Computed values

## AgCuIn4 (space group I422), neutral In-on-Cu antisite, 24-atom cell
optB88-vdW results
remark: doubtful
density of states within about 0.4 eV of the Fermi energy: 0.374 states/eV per atom

## IrSi4Ti3 (space group Pm)
r²SCAN results
density of states within about 0.4 eV of the Fermi energy: 0.514 states/eV per atom

## gold (Au) (space group Cmcm), substitutional Ag dopant (AgAu), 6.25% Ag doping, +0.8% biaxial strain in the (11-20) plane
GGA-PBE results
remark: doubtful: the k-mesh, or the interpolation on it, may be too coarse
density of states within about 0.4 eV of the Fermi energy: 0.315 states/eV per atom

## Nb2S3Te (space group Pmn21)
LDA results
density of states within about 0.4 eV of the Fermi energy: 0.666 states/eV per atom

## ordered PtTe1.75S0.25 (space group P3)
r2SCAN+D3(BJ) results
density of states within about 0.4 eV of the Fermi energy: 0.358 states/eV per atom

## GaSiTh (space group I-4m2), neutral Si-on-Ga antisite (SiGa), supercell size: 30 atoms
GGA-PBEsol results
density of states within about 0.4 eV of the Fermi energy: 0.662 states/eV per atom

## nickel chromate (NiCrO4), isolated sheet
GGA-PBE results
density of states within about 0.4 eV of the Fermi energy: 0.389 states/eV per atom
spin polarisation in the vicinity of the Fermi level: 89.57 %
largest atomic spin magnetic moment: 2.050 μB

## FH2In (space group P4/mmm)
r²SCAN results
density of states within about 0.4 eV of the Fermi energy: 0.049 states/eV per atom

## titanium nitride (TiN) (space group I4/mmm)
vdW-DF-cx results
density of states within about 0.4 eV of the Fermi energy: 0.424 states/eV per atom

## FeNb4Se8 (space group C2/m)
GGA-PBE results
density of states within about 0.4 eV of the Fermi energy: 0.506 states/eV per atom

## lithium iron nitride (Li3FeN2) (space group C2/c), neutral Fe vacancy (VFe), supercell size: 24 atoms
vdW-DF-cx results
density of states within about 0.4 eV of the Fermi energy: 0.339 states/eV per atom
spin polarisation in the vicinity of the Fermi level: 9.25 %
total magnetic moment per cell: 5.468 μB
largest atomic spin magnetic moment: 1.405 μB

## AlAsGaN (space group P3m1), neutral N vacancy (VN), supercell size: 36 atoms
GGA-PBEsol results
density of states within about 0.4 eV of the Fermi energy: 0.197 states/eV per atom

## Nb2S7SeW2 (space group Pm)
PBE+D3(BJ) results
remark: doubtful
density of states within about 0.4 eV of the Fermi energy: 0.448 states/eV per atom

## GeSi2C2Sn (space group I-4m2), neutral Sn vacancy, 30-atom cell
BLYP results
density of states within about 0.4 eV of the Fermi energy: 0.218 states/eV per atom

## MoP4Ta2W (space group Amm2), neutral Ta vacancy (VTa) (site 2 of 2), supercell size: 24 atoms
GGA-PBEsol results
density of states within about 0.4 eV of the Fermi energy: 0.353 states/eV per atom

## Al2CoPt (space group P4/mmm), Fe substitutional on Co (FeCo), 1 in every 8 substituted
GGA-PBEsol results
density of states within about 0.4 eV of the Fermi energy: 0.424 states/eV per atom
spin polarisation in the vicinity of the Fermi level: 9.89 %
total magnetic moment per cell: 5.38 μB
largest atomic spin magnetic moment: 0.800 μB

## GePd3Si2W3 (space group P-6)
LDA results
density of states within about 0.4 eV of the Fermi energy: 0.623 states/eV per atom
ΔH_mix relative to WPdGe (P-62m) and WPdSi (P-62m): -0.068 meV atom⁻¹

## BiGa2Sb (space group R3m), neutral Ga vacancy (VGa) (next to 3 Bi and 1 Sb), supercell size: 28 atoms
r2SCAN+SOC results
density of states within about 0.4 eV of the Fermi energy: 0.253 states/eV per atom

## ordered W0.75Mo0.25N (space group P-6m2)
GGA-PBE results
density of states within about 0.4 eV of the Fermi energy: 0.532 states/eV per atom

## B2P2Ta3W3 (space group Amm2)
TPSS results
density of states within about 0.4 eV of the Fermi energy: 0.507 states/eV per atom

## B4NbTi (space group P6/mmm)
AM05 results
density of states within about 0.4 eV of the Fermi energy: 0.257 states/eV per atom

## Bi3Cl3Cs4 (space group Cm)
GGA-PBEsol results
remark: doubtful
density of states within about 0.4 eV of the Fermi energy: 0.552 states/eV per atom

## CHf2N2Ti (space group P3m1)
r²SCAN results
density of states within about 0.4 eV of the Fermi energy: 0.290 states/eV per atom

## D019 yttrium trialuminide
r²SCAN results
density of states within about 0.4 eV of the Fermi energy: 0.314 states/eV per atom